1. CdZnSe2 (#156): PBE (remark: without LO-TO splitting) top optical phonon 198 cm⁻¹
2. SrEr2Fe2O7 (#139): PBE+U (remark: 4f levels left out) computed gap between filled and empty bands at the mesh's k-points, which can be wider than the band gap (0 if under 0.1 eV) 2.90 eV
3. Co2PtNiSi4 (Pm): SCAN density of states within about 0.2 eV of the Fermi level 0.197 states/eV per atom
4. LuPt2Si2 (#139): r2SCAN density of states within about 0.2 eV of the Fermi level 0.530 states/eV per atom
5. LaLuH6 (#166): PET-OMat-S (machine-learned potential) energy of formation -0.56 eV per atom
6. SrPbZrTiO6 (#99), +1.5% uniaxial deformation along [001]: MACE-MPA-0 (machine-learned potential) volume 14.0 Å³ per atom
7. RuIr (R-3m): SCAN density of states within about 0.2 eV of the Fermi level 0.826 states/eV per atom, mean Fermi velocity 7.394 10⁵ m/s
8. La2NP (#166), -3% equibiaxial strain in (0001): PBE lattice constant a 3.867 Å, lattice constant c 20.40 Å, density 6.088 g/cm³, mean distance to the nearest neighbour 2.749 Å, shortest distance from P to its first shell of neighbours 2.934 Å, longest distance from P to its first shell of neighbours 2.934 Å